{"formula": "amorphous InGaZnO4 of low density (5.24 g/cm³)", "case": "O atom (neighbours Ga at 1.81 Å (which has 4 O), Zn at 1.93 Å (4 O), Zn at 1.95 Å (4 O)), defect-free, quenched sample 5", "xc": "LAK ΔSCF on r²SCAN geometries", "remark": "not checked against measurements; a learned potential made the glass", "core-level O 1s binding-energy shift (relative to its element's mean in the defect-free film) [eV]": -0.63}